Computed values

Co(CH3CH(CH3)NC(CH2)NCH(CH3)CH3) adspecies on the Si-terminated (111) surface of CoSi2 / rev-vdW-DF2 / largest C-C bond length inside the adsorbate 1.53 angstrom / longest Co-N bond length in the adsorbate 2.07 angstrom / longest C-N bond length in the adsorbate 1.50 angstrom
polar Pca2₁ phase of ZrO2 with 6.25 cat.% Al and 3.12 cat.% W, mechanically free, single Zr29Al2WO64 SQS, monodomain, long axis as 1, polarization as 3, sign of P taken from the fluorite reference / DFT (r2SCAN) (remark: not checked against measurements) / effective piezoelectric coefficient d33,f of a clamped film along c -5.97 pm/V